amorphous In-Ga-Zn oxide (In:Ga:Zn = 1:4:1), O atom (bonded to 3 Ga; 3.57 Å from the defect) at interstitial H (charge -1; as H on metal; nearest metals Ga at 1.7 Å, Zn at 1.8 Å, Ga at 2.8 Å, Ga at 3.0 Å and Ga at 3.1 Å)
functional: r2SCAN meta-GGA
remark: not checked against measurements; a learned potential made the glass; usually not the lowest form at this charge; without the cell's charged background, about 0.2 eV higher per unit of positive charge; with the core hole its sign may differ
initial-state contribution to the O 1s binding energy shift from the average over O atoms in the defect-free film: 0.13 eV
O 1s binding energy shift in the initial-state approximation, relative to the same atom without the defect: -0.35 eV

Ga-Zn-O in the amorphous phase (Ga:Zn at. ratio 1:2), O atom (bonded to 1 Ga and 3 Zn; 3.66 Å from the defect) at interstitial H (charge +1; as a hydroxyl; nearest metals Ga at 2.5 Å, Zn at 2.6 Å, Zn at 2.7 Å, Ga at 2.8 Å and Zn at 3.0 Å)
functional: r2SCAN meta-GGA
remark: not checked against measurements; a learned potential made the glass; includes a lasting rearrangement of the glass; without the cell's charged background, about 0.2 eV higher per unit of positive charge; with the core hole its sign may differ
initial-state contribution to the O 1s binding energy shift from the average over O atoms in the defect-free film: 0.36 eV
O 1s binding energy shift in the initial-state approximation, relative to the same atom without the defect: 0.16 eV

a-InGaZnO (In:Ga:Zn = 1:3:2), O atom (bonded to 1 In, 1 Ga and 1 Zn; 3.02 Å from the defect) at an O vacancy with one H 2.5 Å away (charge -1; as H on metal; the missing O was bonded to 2 In, 1 Ga and 1 Zn; the metals nearest to the vacant site are In at 1.8 Å, In at 1.9 Å, Ga at 2.3 Å, Zn at 2.5 Å and Zn at 3.7 Å)
functional: r2SCAN meta-GGA
remark: not checked against measurements; a learned potential made the glass; metals trap two of the electrons, and in HSE06 such forms are almost never as stable as charge +1; without the cell's charged background, about 0.2 eV higher per unit of positive charge; with the core hole its sign may differ
initial-state contribution to the O 1s binding energy shift from the average over O atoms in the defect-free film: -0.32 eV
O 1s binding energy shift in the initial-state approximation, relative to the same atom without the defect: -0.13 eV

In-Ga-O in the amorphous phase (In:Ga at. ratio 1:2), O atom (bonded to 3 In and 1 Ga; 2.80 Å from the defect) at an O vacancy (charge +2; the missing O was bonded to 2 In and 2 Ga; nearest metals In at 2.0 Å, Ga at 2.3 Å, Ga at 2.4 Å, In at 2.5 Å and In at 3.5 Å)
functional: r2SCAN meta-GGA
remark: not checked against measurements; a learned potential made the glass; without the cell's charged background, about 0.2 eV higher per unit of positive charge; with the core hole its sign may differ
initial-state contribution to the O 1s binding energy shift from the average over O atoms in the defect-free film: 0.24 eV
O 1s binding energy shift in the initial-state approximation, relative to the same atom without the defect: 0.23 eV

amorphous In-Zn oxide (In:Zn = 1:3), O atom (bonded to 1 In and 3 Zn; 3.51 Å from the defect) at an O vacancy (charge +2; the missing O was bonded to 4 Zn; nearest metals Zn at 1.9 Å, Zn at 2.1 Å, Zn at 2.4 Å, Zn at 2.9 Å and Zn at 2.9 Å)
functional: r2SCAN meta-GGA
remark: not checked against measurements; a learned potential made the glass; without the cell's charged background, about 0.2 eV higher per unit of positive charge; with the core hole its sign may differ
initial-state contribution to the O 1s binding energy shift from the average over O atoms in the defect-free film: -0.30 eV
O 1s binding energy shift in the initial-state approximation, relative to the same atom without the defect: 0.03 eV

Ga-Zn-O in the amorphous phase (Ga:Zn at. ratio 2:1), O atom (bonded to 3 Ga; 2.80 Å from the defect) at an O vacancy with one H 3.6 Å away (charge -1; as H on metal; the missing O was bonded to 2 Ga and 1 Zn; the metals nearest to the vacant site are Ga at 1.5 Å, Ga at 1.6 Å, Zn at 2.1 Å, Ga at 3.2 Å and Ga at 3.2 Å)
functional: r2SCAN meta-GGA
remark: not checked against measurements; a learned potential made the glass; metals trap two of the electrons; includes a lasting rearrangement of the glass; without the cell's charged background, about 0.2 eV higher per unit of positive charge; with the core hole its sign may differ
initial-state contribution to the O 1s binding energy shift from the average over O atoms in the defect-free film: -0.15 eV
O 1s binding energy shift in the initial-state approximation, relative to the same atom without the defect: -0.14 eV

a-InGaZnO (In:Ga:Zn = 2:1:1), O atom (bonded to 1 In, 2 Ga and 1 Zn; 3.10 Å from the defect) at an O vacancy with one H 2.1 Å away (charge -1; as H on metal; the missing O was bonded to 2 Ga and 1 Zn; the metals nearest to the vacant site are Ga at 1.6 Å, Zn at 1.9 Å, Ga at 1.9 Å, Ga at 2.7 Å and Zn at 3.4 Å)
functional: r2SCAN meta-GGA
remark: not checked against measurements; a learned potential made the glass; it may ionize in a larger cell; metals trap two of the electrons, and in HSE06 such forms are almost never as stable as charge +1; without the cell's charged background, about 0.2 eV higher per unit of positive charge; with the core hole its sign may differ
initial-state contribution to the O 1s binding energy shift from the average over O atoms in the defect-free film: 0.74 eV
O 1s binding energy shift in the initial-state approximation, relative to the same atom without the defect: -0.01 eV

amorphous In-Zn oxide (In:Zn = 1:2), O atom (neighbours In at 2.08 Å (which has 5 O), In at 2.15 Å (6 O), In at 2.16 Å (6 O); 2.51 Å from the defect) at interstitial H (charge -1; as H on metal; nearest metals In at 1.9 Å, Zn at 2.0 Å, In at 2.2 Å, In at 3.2 Å and In at 3.2 Å)
functional: r2SCAN meta-GGA
remark: not checked against measurements; a learned potential made the glass; usually not the lowest form at this charge; without the cell's charged background, about 0.2 eV higher per unit of positive charge; with the core hole its sign may differ
initial-state contribution to the O 1s binding energy shift from the average over O atoms in the defect-free film: -0.96 eV
O 1s binding energy shift in the initial-state approximation, relative to the same atom without the defect: -0.48 eV

In-Ga-O in the amorphous phase (In:Ga at. ratio 1:5), O atom (bonded to 1 In and 2 Ga; 3.19 Å from the defect) at an O vacancy holding one H (charge -1; as H on metal; the missing O was bonded to 1 In and 2 Ga; nearest metals Ga at 1.6 Å, In at 1.7 Å, Ga at 2.2 Å, Ga at 3.3 Å and In at 3.4 Å)
functional: r2SCAN meta-GGA
remark: not checked against measurements; a learned potential made the glass; metals trap two of the electrons, and in HSE06 such forms are almost never as stable as charge +1; includes a lasting rearrangement of the glass; without the cell's charged background, about 0.2 eV higher per unit of positive charge; with the core hole its sign may differ
initial-state contribution to the O 1s binding energy shift from the average over O atoms in the defect-free film: -0.46 eV
O 1s binding energy shift in the initial-state approximation, relative to the same atom without the defect: -0.37 eV

amorphous In-Ga-Zn oxide (In:Ga:Zn = 1:3:6), O atom (bonded to 1 In and 2 Zn; 2.85 Å from the defect) at an O vacancy (charge 0; the missing O was bonded to 4 Zn; nearest metals Zn at 1.6 Å, Zn at 1.8 Å, Zn at 1.9 Å, Zn at 2.6 Å and Ga at 3.5 Å)
functional: r2SCAN meta-GGA
remark: not checked against measurements; a learned potential made the glass; with the core hole its sign may differ
initial-state contribution to the O 1s binding energy shift from the average over O atoms in the defect-free film: -0.62 eV
O 1s binding energy shift in the initial-state approximation, relative to the same atom without the defect: 0.04 eV

a-InGaZnO (In:Ga:Zn = 2:3:1), O atom (bonded to 2 Ga and 1 Zn; 3.08 Å from the defect) at an O vacancy holding one H (charge -1; as H on metal; the missing O was bonded to 1 In, 2 Ga and 1 Zn; nearest metals Ga at 1.6 Å, Ga at 1.8 Å, Zn at 2.5 Å, In at 2.8 Å and Ga at 3.3 Å)
functional: r2SCAN meta-GGA
remark: not checked against measurements; a learned potential made the glass; metals trap two of the electrons, and in HSE06 such forms are almost never as stable as charge +1; without the cell's charged background, about 0.2 eV higher per unit of positive charge; with the core hole its sign may differ
initial-state contribution to the O 1s binding energy shift from the average over O atoms in the defect-free film: -0.42 eV
O 1s binding energy shift in the initial-state approximation, relative to the same atom without the defect: -0.64 eV

Ga-Zn-O in the amorphous phase (Ga:Zn at. ratio 1:5), O atom (bonded to 1 Ga and 3 Zn; 2.80 Å from the defect) at an O vacancy (charge 0; the missing O was bonded to 1 Ga and 2 Zn; nearest metals Zn at 1.6 Å, Zn at 1.6 Å, Ga at 2.4 Å, Zn at 2.7 Å and Zn at 2.8 Å)
functional: r2SCAN meta-GGA
remark: not checked against measurements; a learned potential made the glass; with the core hole its sign may differ
initial-state contribution to the O 1s binding energy shift from the average over O atoms in the defect-free film: 0.40 eV
O 1s binding energy shift in the initial-state approximation, relative to the same atom without the defect: 0.23 eV